formula & space group & theory & ordinary refractive index & n_c \\
\hline
CaSnTeO6 & P312 & r²SCAN & 1.887 & 1.712 \\